[DFT (r2SCAN)] orthorhombic Mn2CoB2 (manganese cobalt boride) (Cmmm): ρ_calc = 6.89 g/cm³, energy relative to competing phases = 39 meV/atom, cohesive energy per atom = 5.09 eV per atom, electronic density of states at the Fermi level N(E_F) = 0.34 per eV per atom